Simulation summary

formula	space group	system	functional	remark	result
clean Ru(0001) surface	-	MoCl5 adsorbed, 1.01 nm² cell	RPBE//r²SCAN+rVV10	not checked against measurements	adsorption energy of the intact molecule, negative when bound -3.00 eV
pristine α-Al2O3(0001)	-	surface O atom (bonded to 3 Al, and to Al of the adsorbate; level with the adsorbate-free surface's top heavy atom; one of 3 alike) beside reacted AlEt3 (split into C2H5Al (on O) and 2 × C2H5 (on Al)), coverage 0.73 per nm²	PBEsol ΔSCF on r²SCAN+rVV10 geometries	its lab check passed, but had no case like this; other products may be lower	O 1s binding energy (referenced to the vacuum level of the adsorbate-free surface, calibrated to one measured line) 536.12 eV; ΔE_B(O 1s) relative to the substrate line 0.66 eV
Ti2CN	I41/amd	V_Ti–H complex	r²SCAN+rVV10 on rescaled r²SCAN geometries	not checked against measurements	common logarithm of the vacancy content per matrix atom that puts half of the H in H–vacancy complexes at 100 °C -27.0; common logarithm of the vacancy content per matrix atom that puts half of the H in H–vacancy complexes at 400 °C -15.1; common logarithm of the vacancy content per matrix atom that puts half of the H in H–vacancy complexes at 800 °C -9.6
α-quartz SiO2	-	substitutional gallium on the silicon site, net spin 2 μB at charge +1 and 1 μB at charge 0, in a metastable form at charge 0	DFT-HSE06	such values missed their lab check	ħΩ (charge +1, +1/0 configuration coordinate) 32 meV; structural relaxation energy of the q = 0 state from the atomic positions of the q = +1 state 1.17 eV; electron–phonon coupling strength (Huang–Rhys factor) in charge state 0, from the geometry of charge state +1 23; ħΩ (charge 0, +1/0 configuration coordinate) 42 meV; emission bandwidth at 0 K for electron capture by a center of charge +1 0.57 eV